Calculations on SrAsH in R3m with SCAN+rVV10 yield a mean electron effective mass of 0.37 electron masses.